DFT results

compound & symmetry & theory & theoretical onset above band gap [eV] & onset of direct absorption at 10 per μm [eV] & direct absorption at 589 nm [per μm] & efficiency of an ideal solar cell 0.5 μm thick by direct absorption [%] \\
\hline
AsBi2S2 & No. 12 & r2SCAN+rVV10 shifted to the HSE06 gap & 0.17 & 1.58 & 16 & 19.3 \\
AgBr6KMn & No. 149 & r2SCAN+U+rVV10 shifted to the HSE06 gap & 0.16 & 0.79 & 29 & 15.9 \\
CaMgGe & Pnma & r2SCAN shifted to the HSE06 gap & 0.80 & 1.60 & 59 & 3.1 \\
BBaCuS3 & No. 12 & r2SCAN shifted to the HSE06 gap & 0.04 & 2.42 & 0.00 & 19.6 \\
Co3O20P6 & No. 20 & r2SCAN+U shifted to the HSE06 gap & 0.05 & 1.65 & 19 & 29.9 \\
Sr3BiN & P63/mmc & r2SCAN+rVV10 shifted to the HSE06 gap & 0.20 & 1.87 & 13 & 25.5 \\
CeLa3O8Rb4 & No. 166 & r2SCAN+U shifted to the HSE06 gap & 1.12 & 5.96 & 0.00 & 4.7 \\
Co4LiSb4V3 & No. 121 & r2SCAN shifted to the HSE06 gap & 0.41 & 1.88 & 40 & 20.3 \\
BaCeS3 & Pnma & r2SCAN+rVV10 shifted to the HSE06 gap & 0.09 & 2.31 & 0.00 & 16.9 \\
Br6InNa2Tl3 & No. 12 & r2SCAN+rVV10 shifted to the HSE06 gap & 0.14 & 3.46 & 0.00 & 10.8 \\
LaNa3Pu2Se6 & No. 12 & r2SCAN+rVV10 shifted to the HSE06 gap & 0.61 & 3.55 & 0.00 & 9.8 \\
Cl4Pu & No. 65 & r2SCAN+rVV10 shifted to the HSE06 gap & 0.25 & 2.80 & 0.00 & 8.0 \\
Cr5S8Zn & No. 119 & r2SCAN shifted to the HSE06 gap & 0.59 & 2.06 & 8.9 & 16.6 \\
BiBr8Na2Sn & No. 10 & r2SCAN+rVV10 shifted to the HSE06 gap & 0.08 & 0.84 & 1.0 & 10.0 \\
CuF6Re & No. 9 & r2SCAN shifted to the HSE06 gap & 0.04 & 2.23 & 0.00 & 17.8 \\
ordered AgGaTe1.5S0.5 & No. 5 & r2SCAN+rVV10 shifted to the HSE06 gap & 0.18 & 2.46 & 4.8 & 27.7 \\